Calculated properties

TiTa₂Al₉ (Fmmm, #69); PBE; calculated band gap E_g 0.00 eV